Computed values

rhombohedral Ga$_{4}$Ni$_{3}$Sr$_{3}$ in #160, V$_{\mathrm{Ga}}^{0}$ center (6-fold site), 30-site supercell, all Δμ = 0 relative to the elemental phases
functional: DFT-PBEsol
formation enthalpy: 1.81 eV

monoclinic Al$_{2}$Ga$_{3}$N$_{4}$P in #8, P$_{\mathrm{Ga}}^{0}$ center (site 3 of 3), 30-site supercell, all Δμ = 0 relative to the elemental phases
functional: DFT-PBEsol
formation enthalpy: 2.44 eV

L11 AgPd, V$_{\mathrm{Ag}}^{0}$ center, Pd-rich case, periodic cell with 32 atoms
functional: SevenNet-l3i5 (machine-learned potential)
formation enthalpy: 0.89 eV

triclinic Nb$_{4}$W$_{3}$ in #1, V$_{\mathrm{W}}^{0}$ center (next to 9 Nb and 5 W), W-rich case, periodic cell with 35 atoms
functional: DFT-r2SCAN
formation enthalpy: 3.45 eV

monoclinic AlAsGa$_{4}$Sb$_{4}$ in #8, Sb$_{\mathrm{Ga}}^{0}$ center (site 2 of 4), 30-site supercell, all Δμ = 0 relative to the elemental phases
functional: PET-OMAD-S (machine-learned potential)
formation enthalpy: 1.38 eV

Ca2NiSn2 in C2/m, neutral Ni vacancy, 30-atom cell, from the pure elements
functional: DFT-r2SCAN
formation enthalpy: 0.89 eV

ScGa3Al2N6 in P-4m2, neutral Ga vacancy (site 1 of 2), 48-atom cell, from the pure elements
functional: MACE-MPA-0 (machine-learned potential)
remark: doubtful: the cell, or its vacuum, may be too small for this result
formation enthalpy: 5.27 eV

rhombohedral LaPSeSr in #160, La$_{\mathrm{Sr}}^{0}$ center, 28-site supercell, all Δμ = 0 relative to the elemental phases
functional: MS0
remark: doubtful: it includes the strain energy of another functional's geometry
formation enthalpy: -0.26 eV

IrPd3Ni4Si8 in Cm, neutral Ni vacancy (site 2 of 3), 32-atom cell, from the pure elements
functional: PET-OMat-S (machine-learned potential)
formation enthalpy: 1.95 eV

tetragonal HfPd$_{9}$Sc$_{2}$ in #123, V$_{\mathrm{Pd}}^{0}$ center (site 3 of 4), 24-site supercell, all Δμ = 0 relative to the elemental phases
functional: DFT-PBEsol
formation enthalpy: 2.09 eV

monoclinic C$_{4}$NbSi$_{3}$ in #6, C$_{\mathrm{Si}}^{0}$ center (site 1 of 6), 32-site supercell, all Δμ = 0 relative to the elemental phases
functional: DFT-HSE06
remark: doubtful: it includes the strain energy of another functional's geometry
formation enthalpy: 5.06 eV

orthorhombic CaCdPd in #62, V$_{\mathrm{Ca}}^{0}$ center, 24-site supercell, all Δμ = 0 relative to the elemental phases
functional: DFT (LDA)
remark: doubtful: it includes the strain energy of another functional's geometry
formation enthalpy: 3.45 eV

Ba4BiP in P4/mmm, neutral Bi vacancy, 24-atom cell, from the pure elements
functional: DFT-HSE06
remark: doubtful: it includes the strain energy of another functional's geometry
formation enthalpy: 3.61 eV

AcZn2PN4 in I-42m, neutral N vacancy, 32-atom cell, from the pure elements
functional: DFT-HSE06
remark: doubtful: it includes the strain energy of another functional's geometry
formation enthalpy: 3.72 eV

hexagonal Al$_{3}$Hf$_{2}$Pd in #194, Pd$_{\mathrm{Al}}^{0}$ center, 36-site supercell, all Δμ = 0 relative to the elemental phases
functional: DFT-HSE06
remark: doubtful: it includes the strain energy of another functional's geometry
formation enthalpy: -0.41 eV

ScWF6 in Fm-3m, neutral W vacancy, 32-atom cell, from the pure elements
functional: DFT-PBEsol
formation enthalpy: -1.19 eV

hexagonal AuGaSc in #194, V$_{\mathrm{Ga}}^{0}$ center, 36-site supercell, all Δμ = 0 relative to the elemental phases
functional: PET-OMat-S (machine-learned potential)
formation enthalpy: 1.51 eV

tetragonal BaPdSr$_{3}$ in #107, V$_{\mathrm{Sr}}^{0}$ center (9-fold site), 25-site supercell, all Δμ = 0 relative to the elemental phases
functional: DFT-HSE06
remark: doubtful: it includes the strain energy of another functional's geometry
formation enthalpy: 1.19 eV

monoclinic C$_{5}$GeSi$_{5}$Sn in #3, V$_{\mathrm{C}}^{0}$ center (site 2 of 3), 24-site supercell, all Δμ = 0 relative to the elemental phases
functional: SCAN
remark: doubtful: it includes the strain energy of another functional's geometry
formation enthalpy: 1.42 eV

rhombohedral Cu$_{2}$GaNiSc$_{4}$ in #166, Ni$_{\mathrm{Ga}}^{0}$ center, 32-site supercell, all Δμ = 0 relative to the elemental phases
functional: DFT (LDA)
remark: doubtful: it includes the strain energy of another functional's geometry
formation enthalpy: 0.77 eV

HfTiNi2Si2 in R3m, neutral Ni vacancy (next to 3 Hf, 4 Si and 1 Ti), 24-atom cell, from the pure elements
functional: TPSS
remark: doubtful: it includes the strain energy of another functional's geometry
formation enthalpy: 1.48 eV

La2Ir3Ga in R-3m, neutral La-on-Ga antisite, 24-atom cell, from the pure elements
functional: PET-OMAD-S (machine-learned potential)
formation enthalpy: 1.86 eV

monoclinic AsNb$_{7}$P$_{7}$Ta in #3, Ta$_{\mathrm{Nb}}^{0}$ center (site 1 of 5), 32-site supercell, all Δμ = 0 relative to the elemental phases
functional: r2SCAN+SOC
remark: doubtful: it includes the strain energy of another functional's geometry
formation enthalpy: 0.17 eV

orthorhombic Al$_{2}$In$_{5}$Sb$_{7}$ in #44, V$_{\mathrm{Sb}}^{0}$ center (site 1 of 4), 28-site supercell, all Δμ = 0 relative to the elemental phases
functional: SG4
remark: doubtful: it includes the strain energy of another functional's geometry
formation enthalpy: 2.43 eV